Computed values

Formula  Symmetry  Case  Method  ΔE_f [eV/atom]
CaAl2S4  I422  -  r²SCAN  -1.60
Nb12As4O  I-42m  no spin  r²SCAN  -0.54
ZrGaS3Br  R-3, no. 148  -  r2SCAN+rVV10  -1.25
Nb3HfSe2  Cm, no. 8  -  r²SCAN  -0.74
SrRbB3O6  C2221, no. 20  -  r²SCAN  -2.67
ZnInSnN3  Cc  -  r2SCAN+rVV10  -0.14
Al3C  R-3m  -  r²SCAN  -0.01
AlAgF8  C2/m, no. 12  spin-restricted  r2SCAN+rVV10  -1.99
Ir6LaCs7O21  P63/mmc, no. 194  -  PBEsol  -1.32
Be2Pd3Pr  P6/mmm, no. 191  -  r²SCAN  -0.68
Ni40Co39  I4/m, no. 87  -  r²SCAN  0.01
TcSc3Ba4O12  P4/mmm, no. 123  -  r²SCAN  -3.08